Computed values

Q: What does PBEsol give for MgSb2 (I4122)?
A: The elastic constant C33 is 60.79 GPa, the elastic constant C44 is 17.03 GPa, the highest zone-centre vibration of the computed cell is 256.2 cm⁻¹ and the Poisson's ratio (Hill average) is 0.335.

Task: estimate the PBEsol result for ZrSi2CGe2 (Imm2, orthorhombic) ((100) in-plane biaxial strain of -3%) (remark: doubtful).
Answer: energy relative to the unstrained cell 21.36 meV/atom

Task: estimate the vdW-DF-cx result for NiNb (P21/m, monoclinic).
Answer: calculated band gap 0.00 eV

Task: estimate the PET-MAD-S 1.6 (machine-learned potential) result for WIn2AsO8 (Cmmm, orthorhombic).
Answer: volume 11.8 Å³ per atom

Task: estimate the BEEF-vdW result for Au2Ag (Immm).
Answer: density of states within about 0.2 eV of the Fermi level 0.278 states/eV per atom and mean Fermi velocity 11.73 10⁵ m/s

Task: estimate the r2SCAN result for K3BrCl2F6 (C2/m, monoclinic).
Answer: bulk modulus 16 GPa

Q: What does PBEsol give for Hf2NbRh6Zn3 (Immm, orthorhombic) (under uniaxial strain of -2.25% in the [010] direction, other dimensions fixed)?
A: The density of states within about 0.4 eV of the Fermi level is 0.432 states/eV per atom, the energy relative to the unstrained cell is 6.119 meV/atom and the uniaxial stress, positive in tension is -6.229 GPa.

Q: What does PET-OMat-S (machine-learned potential) give for VCuAs (P4/nmm, tetragonal)?
A: The volume is 14.5 Å³ per atom.